First-principles data

compound	case	method	remark	result
aqueous-phase B–F bond scission of [BF3-F]⁻ by OH⁻	3 more waters included explicitly, 1 mol dm⁻³ etchant, proceeds directly with no adduct	ωB97M-V/SMD//B3LYP-D4	this method missed its lab check; continuum solvation is poor at so high a charge	E_el(reactant complex) − E_el(separated reactants) -23.5 kJ/mol; electronic energy of the transition state relative to the separated reactants (B-O forms, B-F breaks and H transfer) 134.6 kJ/mol; electronic energy of the post-reactive complex measured from the reactants at infinite separation -73.6 kJ/mol
Si–H bond-breaking reaction of silicon with NH3 in aqueous media (cluster model: Si(SiH3)3–H)	3 more waters included explicitly, 1 mol dm⁻³ etchant, proceeds directly with no adduct	ωB97M-V/SMD//B3LYP-D4	this method missed its lab check	E_el(reactant complex) − E_el(separated reactants) -20.3 kJ/mol; electronic energy of the first transition state relative to the separated reactants (Si-N forms and Si-H breaks) 109.4 kJ/mol; electronic energy ΔE of the intermediate (scissile bond broken, incoming group attached to the center) with respect to the free reactants 110.5 kJ/mol; ΔE_elec of the H-transfer transition state TS2 vs. separated reactants 113.7 kJ/mol; electronic energy of the post-reactive complex measured from the reactants at infinite separation -9.7 kJ/mol
reaction in which solvent water hydrolyzes the Sn–N bond of a Sn(OH)3-NHSn(OH)3 cluster mimicking an oxidized tin nitride surface	microsolvated by 3 additional waters, hydrolysis in pure water	ωB97M-V/SMD//B3LYP-D4	this method missed its lab check; includes the metal's uptake of water; the metal may hold too few waters; forms with a further bridge, which can be much lower, were left out	E_el(reactant complex) − E_el(separated reactants) -173.0 kJ/mol; TS electronic energy relative to free reactants (Sn-N bond breaking) -115.4 kJ/mol; electronic energy of the post-reactive complex measured from the reactants at infinite separation -172.9 kJ/mol
aqueous cleavage of the Si-N bond of Si(NH2)2(OH)-NHSiH3 (a cluster model of silicon nitride) by NH2OH (by its O)	3 additional explicit H₂O, etchant at 1 mol L⁻¹, associative reaction path	ωB97M-V/SMD//B3LYP-D4	this method missed its lab check	E_el(reactant complex) − E_el(separated reactants) -36.1 kJ/mol; electronic energy change from the separated reactants to the first transition state (forming the Si-O bond) -7.5 kJ/mol; first-intermediate (adduct) electronic energy relative to the free reactants -47.2 kJ/mol; ΔE_elec of the H-transfer transition state TS2 vs. separated reactants -43.6 kJ/mol; relative electronic energy of the second intermediate (adduct, separated reactants set to zero) -79.1 kJ/mol; relative electronic energy of TS3 (transfer of 2 H, separated reactants = 0) -6.5 kJ/mol
germanium Ge-Ge bond oxidation (aqueous, oxidizer Cl2, cluster model GeH2(GeH3)-GeH3)	oxidation by a one-step mechanism, 1 mol dm⁻³ etchant, 3 explicit water molecules added	ωB97M-V/SMD//B3LYP-D4	this method missed its lab check	E_el(reactant complex) − E_el(separated reactants) -25.9 kJ/mol; electronic energy of the transition state relative to the separated reactants (2 Ge-Cl bonds form, Ge-Ge breaks and Cl-Cl breaks) 48.1 kJ/mol; electronic energy of the post-reactive complex measured from the reactants at infinite separation -339.3 kJ/mol
the aqueous cleavage of the Si-O bond of Si(CH2NH2)(OH)2-OSiH3 (a cluster model of a low-k film or a silane's monolayer) by HF	3 further explicit waters, etchant at 1 mol/L, associative path	ωB97M-V/SMD//B3LYP-D4	this method missed its lab check	E_el(reactant complex) − E_el(separated reactants) -107.9 kJ/mol; electronic energy change from the separated reactants to the first transition state (forming the Si-F bond) -88.4 kJ/mol; electronic energy change on forming the intermediate adduct from the isolated reactants -114.3 kJ/mol; relative electronic energy of TS2 (Si-O scission, separated reactants as zero) -69.2 kJ/mol; electronic energy of the post-reactive complex measured from the reactants at infinite separation -81.9 kJ/mol
the aqueous cleavage of the Si-H bond of SiH(SiH3)2-H (a cluster model of silicon) by F⁻	4 further explicit waters, etchant at 1 mol/L, associative path	ωB97M-V/SMD//B3LYP-D4	this method missed its lab check	E_el(reactant complex) − E_el(separated reactants) -22.4 kJ/mol; electronic energy change from the separated reactants to the first transition state (forming the Si-F bond) 9.3 kJ/mol; electronic energy change on forming the intermediate adduct from the isolated reactants -9.4 kJ/mol; electronic energy of the second transition state (Si–H bond breaking with hydrogen transfer) with respect to the isolated reactants 60.2 kJ/mol; electronic energy of the post-reactive complex measured from the reactants at infinite separation -46.8 kJ/mol
the aqueous cleavage of the Si-N bond of SiH2(NH2)-NHSiH3 (a cluster model of hydrogen-rich nitride or polysilazane) by OH⁻	3 further explicit waters, etchant at 1 mol/L, associative path	ωB97M-V/SMD//B3LYP-D4	this method missed its lab check	E_el(reactant complex) − E_el(separated reactants) -34.1 kJ/mol; relative electronic energy of TS1 (Si–O formation and H transfer, separated reactants set to zero) -20.1 kJ/mol; electronic energy change on forming the intermediate adduct from the isolated reactants -64.6 kJ/mol; relative electronic energy of TS2 (Si–N scission with 2 H transfers, separated reactants = 0) -21.3 kJ/mol; electronic energy of the post-reactive complex measured from the reactants at infinite separation -87.7 kJ/mol
the aqueous cleavage of the Si-O bond of Si(OH)3-OGe(OH)3 (a cluster model of SiGe's oxide) by water (helped by H3PO4)	3 further explicit waters, etchant at 1 mol/L, associative path	ωB97M-V/SMD//B3LYP-D4	this method missed its lab check	E_el(reactant complex) − E_el(separated reactants) -66.6 kJ/mol; electronic energy change from the separated reactants to the first transition state (forming the Si-O bond) -25.0 kJ/mol; first-intermediate (adduct) electronic energy relative to the free reactants -29.2 kJ/mol; E_el(TS2, 2 H transfers) − E_el(separated reactants) -1.2 kJ/mol; relative electronic energy of the second intermediate (adduct, separated reactants set to zero) -10.9 kJ/mol; electronic energy of the hydrogen-transfer transition state (TS3) referenced to the infinitely separated reactants -1.8 kJ/mol
the aqueous cleavage of the Ta-O bond of TaO(OH)2-OTaO(OH)2 (a cluster model of Ta2O5) by oxalic acid	3 further explicit waters, etchant at 1 mol/L	ωB97M-V/SMD//B3LYP-D4	this method missed its lab check; includes the metal's uptake of water; the metal may hold too few waters; forms with a further bridge, which can be much lower, were left out	E_el(reactant complex) − E_el(separated reactants) -132.6 kJ/mol; electronic energy of the post-reactive complex measured from the reactants at infinite separation -175.2 kJ/mol
reaction of OH⁻ with Si(OSiH3)(GeH3)2-GeH3 in water, breaking the Si–Ge bond (cluster model of native-oxide-covered SiGe)	3 additional explicit H₂O, etchant at 1 mol L⁻¹, associative reaction path	ωB97M-V/SMD//B3LYP-D4	this method missed its lab check	E_el(reactant complex) − E_el(separated reactants) -28.9 kJ/mol; relative electronic energy of TS1 (Si–O formation and H transfer, separated reactants set to zero) -27.7 kJ/mol; first-intermediate (adduct) electronic energy relative to the free reactants -75.0 kJ/mol; relative electronic energy of TS2 (Si-Ge scission, separated reactants as zero) -70.6 kJ/mol; E_elec rel. to isolated reactants (2nd intermediate, bond broken, new group on centre) -83.4 kJ/mol; electronic energy of the hydrogen-transfer transition state (TS3) referenced to the infinitely separated reactants -60.7 kJ/mol
aqueous oxidation of the Si-Si bond of Si(OSiH3)(SiH3)(OH)-SiH3 (a cluster model of silicon with oxygen) by HO2⁻	3 additional explicit water molecules, 1 M etchant, stepwise oxidation	ωB97M-V/SMD//B3LYP-D4	this method missed its lab check	E_el(reactant complex) − E_el(separated reactants) -76.4 kJ/mol; electronic energy change from the separated reactants to the first transition state (forming the Si-O bond) -57.9 kJ/mol; electronic energy change on forming the intermediate adduct from the isolated reactants -80.8 kJ/mol; electronic energy of the second transition state relative to the separated reactants (Si-O forms, Si-Si breaks, O-O breaks and H transfer) -56.1 kJ/mol; electronic energy of the post-reactive complex measured from the reactants at infinite separation -627.3 kJ/mol